Computed values

formula & system & theory & remark & result \\
\hline
non-crystalline In–Ga–Zn oxide with [In]:[Ga]:[Zn] = 3:2:1 & O atom (bonded to 3 In and 1 Zn at 2.09 to 2.23 Å), defect-free, quenched sample 5 & r2SCAN with semicore states & such values missed their lab check; a learned potential made the glass & quadrupole coupling C_Q of ¹⁷O 1.98 MHz \\
RhCl3* → RhCl2* + Cl* on Rh(111) precovered with 11.9 H/nm² & in-plane cell area 1.01 nm² & harmonic transition-state theory on r2SCAN+rVV10//rev-vdW-DF2 & the same calculation in rev-vdW-DF2 missed its lab check on clean surfaces' barriers; the slab's lower magnetic state isn't used; may be too fast, as any rise to the separated fragments isn't counted & log10 of the forward rate constant in s⁻¹ (200 °C) 9.9; log10 of the forward rate constant in s⁻¹ (300 °C) 10.4; log10 of the forward rate constant in s⁻¹ (400 °C) 10.7; log10 of the reaction probability per collision from the gas (300 °C, if the layer doesn't block it) 0.0 \\